Sr substituting for Hf at the 180° domain wall on (100) in ferroelectric orthorhombic (Pca2_1) Hf0.5Zr0.5O2, with the tetragonal pattern reversed and the polar layers in register, cations ordered in planes that alternate along c, charge -2, defect at (0, 0, 0) of the non-polar parent's cell, one defect per 51 Å² of wall / r2SCAN+rVV10 / shortest bond of Sr (at its best place at the wall): 2.25 Å / Bader charge of Sr (at its best place at the wall): 1.58 e / shortest bond of Sr (in its preferred domain): 2.26 Å / Bader charge of Sr (in its preferred domain): 1.58 e